HSE06 on r²SCAN geometries run on InGaZnO₄ (amorphous), In atom (neighbours O at 2.15, 2.21, 2.22 and 2.25 Å; H at 2.09 Å; nearest metal Zn at 2.97 Å; 1.85 Å from the defect) with the most spin in its sphere at an O vacancy holding one H (charge 0; as H on metal; the missing O was bonded to 1 In, 1 Ga and 1 Zn; nearest metals In at 1.9 Å, Zn at 2.0 Å, Ga at 2.3 Å, In at 2.8 Å and In at 3.5 Å) (remark: a learned potential made the glass; it may ionize in a larger cell; this form is never the stable one in HSE06) finished: net s spin on the atom (in its PAW sphere) = 0.128 electrons, net p spin on the atom (in its PAW sphere) = 0.051 electrons, net d spin on the atom (in its PAW sphere) = 0.007 electrons
DD-PBE0 on HSE06 geometries run on alpha-quartz silicon(IV) oxide, germanium-for-silicon substitution adjacent to interstitial oxygen, charge +2, spin 1, about C1 symmetry, nucleus: Ge with 4 O at 1.69 to 1.91 Å, part of the defect, 3.3 Å from the atom with the most spin finished: quadrupole coupling eQVzz/h of ⁷³Ge = -66.0 MHz, net spin on the atom (in its Voronoi cell) = 0.000 electrons
r²SCAN run on cubic cobalt disilicide in Fm3̄m, cubic, freestanding 1.13 nm thick membrane with (110) surface orientation, made, slab of 6 atomic layers, ordered F adlayer (5 atoms/nm²) on the top surface finished: relaxed interlayer spacing (layers 1 and 2 from the top) = 1.777 Å, relaxed interlayer spacing (layers 2 and 3 from the top) = 1.882 Å, relaxed interlayer spacing (layers 3 and 4 from the top) = 1.870 Å
RPBE//r²SCAN+rVV10 run on amorphous HfO2 with 6.7 F per nm², etch step *HfF4 + *O + HF(g) + HF(g) → *HfF4-F + *O-H + HF(g) (HF splitting its H-F bond over HfF4 and O, with a second HF as the proton's relay), at a site where one Hf atom starts bonded to O at 1.96, O at 2.03, O at 2.03, F at 2.16, F at 2.18, F at 2.25, F at 2.43 Å, 1.19 nm² cell (remark: not checked against measurements; a barrierless path may exist; a higher saddle may lie on the way; one patch of a glass that a learned potential made; one site of one small amorphous model; other bonds change too; the product isn't quite the equation's; the saddle covers only a later part of the step; the saddle covers only part of the step; the saddle may be that of another motion; the surface is metastable, as it has a lower form) finished: reverse barrier (from the adsorbed products) = -0.02 eV
ωB97X-D3(BJ) run on gaseous Ru(dmbd)(CO)3⁻, doublet, rearranged, anion of: tricarbonyl(2,3-dimethylbutadiene)ruthenium finished: zero-point energy = 4.544 eV
transition-state theory on optB88-vdW//r²SCAN+rVV10 run on Ru(0001) (clean surface), reaction Ru(EtCp)2 → C14H17Ru* + H* (by C-H scission; Ru(EtCp)2 = bis(ethylcyclopentadienyl)ruthenium) at a full inhibitor layer of hexafluoroacetylacetone (enol) (bound by Hhfac → C5HO2F6* + ½ H2; 2.5 per nm²), less one molecule per cell,, 1.57 nm² supercell, gas pressure 10 Pa (remark: not checked against measurements; with estimated vibrations) finished: log10 of the rate constant of the reaction from the adsorbed state in s⁻¹ (250 °C) = 10.7, log10 of the reverse rate constant in s⁻¹ (250 °C) = 10.2, log10 of the reaction probability per collision (250 °C) = 0.0
r²SCAN+rVV10 run on H-covered Si(001)-2×1, strained by −1.5% in its plane, reaction GeH4(g) + H* → GeH3* + H2(g) (exchange with a surface group; the molecule's Ge atom gives one of its own H atoms to the leaving group, and takes the surface's) at a surface Si atom, 2.29 nm² cell finished: zero-point correction to the activation barrier (from the adsorbed state) = -0.12 eV, zero-point correction to the transition-state energy (relative to the separated reactants) = -0.09 eV, zero-point correction to the adsorption energy before reaction = 0.03 eV, zero-point correction to the reaction energy (from the separated reactants to the separated products) = -0.11 eV
r²SCAN+rVV10//rev-vdW-DF2 run on *CH₂CH + *O → *CH₂C + *OH on Rh(111) (remark: the same calculation in rev-vdW-DF2 missed its lab check; the slab's lower magnetic state isn't used) finished: activation barrier from the separately adsorbed reactants = 1.20 eV
r²SCAN run on B4 zinc monoxide, sodium-for-zinc substitution, charge state -1 (remark: such values missed their lab check, which had only other elements) finished: initial-state Zn 2p binding-energy shift from the perfect crystal (mean over 8 atoms 3.2 Å from the defect's centre) = -0.49 eV, initial-state Zn 2p binding-energy shift from the perfect crystal (mean over 4 atoms 3.3 Å from the defect's centre) = -0.51 eV
scalar-relativistic MP2 run on isolated neutral Na–Hf atom pair, lowest electronic state found, relative to the separated-atom limit (remark: not checked against measurements; lacks spin-orbit coupling, which matters here) finished: interaction energy (0.9 Å apart) = 137.5 eV, interaction energy (1 Å apart) = 91.02 eV, interaction energy (1.1 Å apart) = 61.18 eV, interaction energy (1.2 Å apart) = 41.55 eV, interaction energy (1.3 Å apart) = 28.36 eV, interaction energy (1.4 Å apart) = 19.30 eV
HSE06 on r²SCAN geometries run on amorphous indium gallium zinc oxide with an atomic ratio of In:Ga:Zn = 1:1:2, O atom (neighbours Zn at 1.95 Å (which has 5 O), Zn at 1.98 Å (4 O), In at 2.13 Å (4 O), Zn at 2.13 Å (4 O); 3.34 Å from the defect) at an O vacancy (charge +1; the missing O was bonded to 2 In and 2 Zn; nearest metals Zn at 1.9 Å, In at 2.0 Å, In at 2.5 Å, Zn at 3.0 Å and Ga at 3.4 Å) (remark: not checked against measurements; a learned potential made the glass; this form is never the stable one in HSE06) finished: isotropic ¹⁷O hyperfine coupling = -49.6 MHz, principal ¹⁷O hyperfine value (smallest in size) = -36.6 MHz, principal ¹⁷O hyperfine value (middle in size) = -36.8 MHz, principal ¹⁷O hyperfine value (largest in size) = -75.4 MHz
r²SCAN run on β-Si3N4 in P63/m, O on N's site next to P on Si's site, charge 0, on the N site with 3 Si at 1.73 Å (remark: such values missed their lab check) finished: initial-state N 1s binding-energy shift from the perfect crystal (one atom 1.7 Å from the defect's centre) = 0.37 eV, initial-state N 1s binding-energy shift from the perfect crystal (mean over 2 atoms 1.8 Å from the defect's centre) = 0.25 eV, initial-state N 1s binding-energy shift from the perfect crystal (one atom 3.1 Å from the defect's centre) = 0.05 eV, initial-state N 1s binding-energy shift from the perfect crystal (mean over 2 atoms 3.4 Å from the defect's centre) = 0.01 eV, initial-state N 1s binding-energy shift from the perfect crystal (one atom 3.6 Å from the defect's centre) = 0.03 eV, initial-state N 1s binding-energy shift from the perfect crystal (one atom 4.0 Å from the defect's centre) = -0.03 eV